With HSEsol, we obtain for SrLaPt2P2 (No. 164) (-2% (0001) biaxial strain) a near-Fermi-level density of states (DOS, window half-width ≈ 0.2 eV) of 0.186 states/eV per atom.

With DFT (r2SCAN), we obtain for CsSnPBr6 (No. 149) (remark: doubtful) a direction-averaged hole mass m_h (harmonic mean) of 5.022 mₑ.

With DFT (r2SCAN), we obtain for TiSnTaS6 (No. 146) (under biaxial strain of +1.6% in the (0001) plane, other dimensions fixed) a near-Fermi-level density of states (DOS, window half-width ≈ 0.2 eV) of 0.204 states/eV per atom.

Calculations on PbHfSiO5 (No. 15) with DFT (PBEsol) (remark: doubtful) yield a CBM effective mass of 1.38 mₑ.

With EAM (force field), we obtain for TiPt4Cu (No. 216) (remark: without LO-TO splitting) an ω_max(Γ) of 227 cm-1.

With hybrid DFT (HSE06), we obtain for Ba4AgGaO6 (No. 63) (under 20 GPa pressure) a theoretical lowest direct band-gap energy E_dir of 3.262 eV.

Calculations on K2CrSe2 (No. 72) with hybrid DFT (HSE06) (remark: not the ground state; doubtful: it relaxed to a cell whose proportions differ from the given one's by over 8%) yield a theoretical VBM–CBM gap of 1.14 eV.

With DFT (r2SCAN), we obtain for Sc5AlGaN7 (R3m) a CBM effective mass of 0.34 mₑ.

With optPBE-vdW, we obtain for Ni3AuSn3 (No. 8) a near-Fermi-level density of states (DOS, window half-width ≈ 0.2 eV) of 0.480 states/eV per atom.

With hybrid DFT (HSE06), we obtain for NiRe2O8 (No. 147) (parallel magnetic moments) a theoretical VBM–CBM gap of 4.65 eV.

With r2SCAN+D3(BJ), we obtain for C20H16Br2 (No. 2) (under 1.5 GPa pressure) a CBM effective mass of 1.31 mₑ.

With DFT (r2SCAN), we obtain for FrLiHgS2 (No. 119) an absorption edge at α = 10 μm⁻¹ of 2.626 eV, a spectral reflectance at 589 nm of 19.81 %, a refractive index n (λ = 589 nm) of 2.586, an extinction coefficient k at 589 nm of 0.203, a refractive index n (λ = 193 nm) of 2.348 and an extinction coefficient k at 193 nm of 1.340.